DFT results

r²SCAN+rVV10 run on SiHMe3 adsorbed on bare AlN(10-10), associative (non-dissociative) adsorption at 1.08 nm⁻² (remark: not checked against measurements; at best metastable, as a reacted form is lower in r2SCAN+rVV10) finished: electronic adsorption energy ΔE_ads, exothermic negative = -1.05 eV
r²SCAN run on Ag (silver) (space group Fm-3m, cubic), suspended 0.48 nm diameter [110]-oriented nanowire, 3 atoms/cell finished: fraction of bulk bonds broken in the ideal cut (bond cutoff 3.48 Å) = 56 %, share of atoms with fewer nearest neighbours than in the bulk (ideal cut) = 100 %
r²SCAN ΔSCF on HSE06 geometries run on SiO2 on Si(001), O atom (bonded to 1 Si at 1.64 Å and 1 As at 1.80 Å with an angle of 134°; bonded to the added As; 1.9 Å into the amorphous SiO2 from the interface) at a Si dangling bond (backed by three O) with As in place of the Si (charge 0; 3.0 Å into the amorphous SiO2 from the interface) in a stack (remark: atoms' shifts narrowly missed their lab check; one small model of the interface) finished: ΔEB(O 1s) referenced to the average line position inside the a-SiO2 layer without the defect = -1.15 eV
PBE0-D3(BJ) run on gaseous BiMe2(OMe) finished: distance from the central Bi to the ligand C atom = 2.249 Å, distance from the central Bi to the ligand O atom = 2.079 Å, IAO partial charge of the central Bi atom = 1.00 e, net atomic charge of the central bismuth atom by Bader partitioning = 1.25 e
B2GP-PLYP-D3(BJ)//ωB97X-D3(BJ) run on F⁻ production by DEA to gas-phase InF(OH)2 with In(OH)2 as the neutral fragment (remark: not checked against measurements) finished: minimum energy thermochemically required for the reaction at 0 K = 1.18 eV
HSE06 band edges on the r²SCAN+rVV10 line-up run on orthorhombic (Pca2_1) ZrO2(111) ferroelectric capacitor with Mo-terminated MoN(0001) electrodes at zero bias, single-domain slab with 6 cation planes, MoN in the NiAs structure strained to fit it, atomically abrupt interfaces, polarization measured from the cubic fluorite structure (remark: this method missed its lab check; the film became distorted at an interface) finished: Φn (P pointing away from the interface) = 1.67 eV, Schottky barrier for electrons ΦBn (P toward the contact) = 1.46 eV, hole barrier height for polarization directed away from the interface = 3.86 eV, Schottky barrier for holes ΦBp (P toward the contact) = 4.07 eV
r²SCAN with half a core hole run on amorphous In-Ga-Zn oxide (In:Ga:Zn = 2:2:1), O atom (neighbours Ga at 1.82 Å (which has 4 O), Ga at 1.97 Å (4 O), In at 2.13 Å (6 O), Zn at 2.30 Å (5 O)), defect-free, quenched sample 4, 1 eV broadening, energy scale calibrated to ZnO's measured peak (remark: not checked against measurements; a learned potential made the glass) finished: O K-edge XANES peak height (absolute cross section, peak 1 of 4) = 1.07 Mb, O K-edge XAS peak cross-section (peak 2 of 4) = 0.99 Mb, σ_abs at the 3rd of 4 O K-edge peaks = 0.60 Mb, O K-edge XAS peak cross-section (peak 4 of 4) = 0.53 Mb
rev-vdW-DF2 run on CH2NH(a) → CH2N(a) + H(a) on NiSi(111)-Ni/Si finished: r(N···H) of the scissile bond in the transition structure = 1.44 Å, modulus of the imaginary harmonic frequency of the transition structure on a rigid slab = 1487 1/cm, q_Bader(ads) at the TS = -1.67 e, zero-point vibrational energy correction to the forward reaction barrier = -0.22 eV
transition-state theory on r²SCAN+rVV10 run on amorphous Ta2O5 with 4.7 OH per nm², reaction O-H* + Ti(OiPr)4 → O-Ti(OiPr)3* + iPrOH (first ligand exchange), 1.27 nm² cell (remark: this method missed its lab check on barriers; one patch of a glass that a learned potential made; the products lie above the transition state) finished: log10 of the rate constant in s⁻¹ from the adsorbed state at 100 °C = 4.5, log10 of the rate constant in s⁻¹ from the adsorbed state at 200 °C = 6.3, log10 of the rate constant in s⁻¹ from the adsorbed state at 300 °C = 7.4, log10 of the rate constant in s⁻¹ from the adsorbed state at 400 °C = 8.2
r²SCAN run on InGaZnO4 (amorphous), H atom (neighbours Zn at 1.75 Å (which has 4 O); nearest O at 2.52 and 2.56 Å) with the most spin in its sphere at interstitial H (charge 0; as H on metal; nearest metals Zn at 1.8 Å, Zn at 2.3 Å, In at 3.2 Å, Ga at 3.2 Å and In at 3.3 Å) (remark: a learned potential made the glass; the structure isn't a minimum in HSE06; this form is never the stable one in HSE06) finished: ¹H isotropic hyperfine coupling constant = 1030 MHz, ¹H A-tensor principal value (smallest by absolute value) = 1028 MHz, principal hyperfine parameter Aii of ¹H (second largest in magnitude) = 1031 MHz, ¹H hyperfine interaction along the principal axis of strongest coupling = 1033 MHz
HSE run on Lu-doped tetragonal (P42/nmc) Hf0.5Zr0.5O2 with Lu on 6.25% of cation sites and compensating vacancies on 1.56% of O sites, zero pressure, one Hf15Zr15Lu2O63 SQS (remark: the same calculation in r2SCAN+rVV10 missed its lab check) finished: mean static relative permittivity at constant strain = 50.1, smallest principal component of the clamped static dielectric tensor = 20.2, ε2^S (static, ε1^S ≤ ε2^S ≤ ε3^S, principal values) = 58.2, maximum principal value of the clamped static dielectric tensor (constant strain) = 71.9
ωB97X-D3(BJ) run on vapor-phase ligand metathesis of CuCl with Al(CH3)3 giving Cu(CH3) and Al(CH3)2Cl finished: ΔSr(T = 298 K, P = 1 bar) = 4.3 J/(mol K), ΣZPE(products) − ΣZPE(reactants) = 1.4 kJ mol⁻¹